{"formula": "IGZO", "sg": "P2/m, monoclinic", "case": "gallium vacancy defect (v_Ga), Ga and Zn ordered in rows, charge -3, atom: Ga with 5 O at 1.86 to 2.02 Å, 3.0 Å from the defect", "xc": "r2SCAN meta-GGA", "ground-state q_Bader(Ga) [e]": 1.93, "defect-induced change in the Bader charge on gallium [e]": 0.00}